CdHgTe2 (P3m1), neutral Te vacancy (next to 1 Cd and 3 Hg), 36-atom cell, from the pure elements; GGA-PBE; defect formation energy: 2.04 eV
triclinic AgZn2InSe4 (P1, #1), neutral In monovacancy, vs. pure elements, 32 atoms/cell; PET-OMat-S (machine-learned potential); defect formation energy: 2.82 eV
rock-salt ZrN (Fm-3m), neutral Zr vacancy, 32-atom cell, Zr-rich; PET-OMAD-S (machine-learned potential); defect formation energy: 3.65 eV
monoclinic HfO2 (P21/c), neutral O vacancy (3-fold site), 24-atom cell, Hf-rich; PET-OMat-S (machine-learned potential); defect formation energy: 1.15 eV
tetragonal Ba2TiNbO6 (P4/mmm, #123), neutral O monovacancy (next to 2 Nb), vs. pure elements, 30 atoms/cell; GGA-PBEsol; defect formation energy: 6.58 eV
dhcp aluminum, neutral single vacancy (site 1 of 2), vs. pure elements, 36 atoms/cell; SCAN (remark: doubtful: it includes the strain energy of another functional's geometry); defect formation energy: 0.77 eV
SnGe7Si2 (Cm), neutral Sn vacancy, 40-atom cell, from the pure elements; SCAN (remark: doubtful: it includes the strain energy of another functional's geometry); defect formation energy: 2.01 eV
Zr3TaC4 (R-3m), neutral Zr-on-Ta antisite, 32-atom cell, from the pure elements; GGA-PBEsol; defect formation energy: -0.51 eV
monoclinic ordered PtGe0.25Si0.75 (Pm, #6), neutral Si-on-Pt antisite defect (site 4 of 4), vs. pure elements, 32 atoms/cell; MACE-MPA-0 (machine-learned potential); defect formation energy: 2.57 eV
defect chalcopyrite zinc gallium telluride, neutral Te-on-Zn antisite defect, vs. pure elements, 35 atoms/cell; PET-OMat-S (machine-learned potential); defect formation energy: 2.27 eV
zinc-blende InAs (F-43m), neutral In interstitial, 32-atom cell, In-rich; GGA-PBE; defect formation energy: 2.49 eV
SbAs (R3m), neutral C interstitial, 32-atom cell, As-rich; r²SCAN; defect formation energy: 3.39 eV
trigonal InGa5As2Sb4 (P3m1, #156), neutral As monovacancy (next to 1 Ga and 3 In), vs. pure elements, 36 atoms/cell; PBEsol+D3(BJ) (remark: doubtful: it includes the strain energy of another functional's geometry); defect formation energy: 2.42 eV
TaTi3Si4 (Pmmm), neutral Ti vacancy (site 3 of 3), 32-atom cell, from the pure elements; GGA-PBEsol; defect formation energy: 1.86 eV
monoclinic ordered In0.5Ga0.5As (Pm, #6), neutral As self-interstitial, vs. pure elements, 32 atoms/cell; MACE-MPA-0 (machine-learned potential); defect formation energy: 1.77 eV
hexagonal Ru2B3 (P63/mmc, #194), neutral H interstitial defect, supercell size: 40 atoms, chemical potential limit: Ru-rich; GGA-PBE; defect formation energy: 1.29 eV
YSc6InN8 (Cmmm), neutral N vacancy (next to 1 In and 5 Sc), 32-atom cell, from the pure elements; GGA-PBE; defect formation energy: 2.69 eV
orthorhombic iron antimonate (F222, #22), neutral Fe self-interstitial, vs. pure elements, 36 atoms/cell; GGA-PBE; defect formation energy: 0.94 eV
rhombohedral ordered MgGe0.5Si0.5O3 (R3, #146), neutral Mg monovacancy (site 2 of 2), vs. pure elements, 40 atoms/cell; MACE-MPA-0 (machine-learned potential); defect formation energy: 7.05 eV
trigonal SnZrS2Se2 (P3m1, #156), neutral Sn-on-Se antisite defect (next to 3 Sn), vs. pure elements, 24 atoms/cell; r²SCAN+D3(BJ)-ATM; defect formation energy: 2.00 eV
delta-MoN (P63mc), neutral N vacancy (site 2 of 2), 32-atom cell, Mo-rich; GGA-PBE; defect formation energy: 0.89 eV
rhombohedral CuZnSe2 (R3m, #160), neutral Se-on-Cu antisite defect, vs. pure elements, 28 atoms/cell; GGA-PBE; defect formation energy: 0.57 eV
WMoS2Se2 (P-6m2), neutral Mo-on-W antisite, 24-atom cell, from the pure elements; PBE+D3(BJ); defect formation energy: -0.37 eV
rhombohedral ScIn3O6 (R3, #146), neutral In monovacancy (site 1 of 3), vs. pure elements, 30 atoms/cell; GGA-PBE; defect formation energy: 8.30 eV
L12 Cu3Au (Pm-3m, #221), neutral Au monovacancy, supercell size: 32 atoms, chemical potential limit: Au-rich; PET-OMat-S (machine-learned potential); defect formation energy: 1.56 eV
hexagonal InAl3C3 (P-6m2, #187), neutral Al self-interstitial, vs. pure elements, 28 atoms/cell; MACE-MPA-0 (machine-learned potential); defect formation energy: -0.41 eV
trigonal BeCd3S2Se2 (P3m1, #156), neutral Cd monovacancy (next to 4 Se), vs. pure elements, 32 atoms/cell; r²SCAN; defect formation energy: 3.37 eV
Ga2Te5 (I4/m), neutral H interstitial, 28-atom cell, Te-rich; PBE+D3 (remark: doubtful: it includes the strain energy of another functional's geometry); defect formation energy: 1.15 eV
rhombohedral ordered Zr0.5Ti0.5N (R-3m, #166), neutral Ti monovacancy, vs. pure elements, 28 atoms/cell; GGA-PBE; defect formation energy: 2.89 eV
orthorhombic ruthenium diboride, neutral B monovacancy, supercell size: 24 atoms, chemical potential limit: B-rich; DFT-LDA (remark: doubtful: it includes the strain energy of another functional's geometry); defect formation energy: 1.50 eV
TaSiC2 (R3m), neutral Si vacancy, 28-atom cell, from the pure elements; optB86b-vdW (remark: doubtful: it includes the strain energy of another functional's geometry); defect formation energy: 3.61 eV
monoclinic Zr2TiN3 (P2/m, #10), neutral C interstitial defect, vs. pure elements, 24 atoms/cell; GGA-PBEsol; defect formation energy: 3.72 eV